Simulation summary

clean (001) surface of monoclinic ZrO₂, ordered monolayer of the alcohol C18H38O (R-OH → RO* + H*, R = octadecyl, H* on a surface anion), 3.73 molecules per nm², 1 per cell by rev-vdW-DF2 => count of tail torsion angles in the gauche state 0 per cell, average number of bonds anchoring the adsorbate to the surface 2 per molecule, average O–Zr bond length (molecule–surface) 2.17 Å